Computed values

gaseous TiCl3(acac)⁻, doublet, anion of: (acetylacetonato)trichlorotitanium / ωB97X-D3(BJ) / smallest Cl-Ti-O angle 86 degrees / largest Cl-Ti-O angle 174 degrees / O-Ti-O angle 82 degrees
gaseous TiCl3(O2CH), name: trichloro(formato)titanium / ωB97X-D3(BJ) / smallest Cl-Ti-O angle 90 degrees / largest Cl-Ti-O angle 153 degrees / O-Ti-O angle 63 degrees